DFT results

r²SCAN+U gives Co2Mn3O8 [Pmn21] (at 300 K) a lattice thermal conductivity (a) of 23 W/(m K), a lattice thermal conductivity (b) of 22 W/(m K) and a lattice thermal conductivity (c) of 10 W/(m K).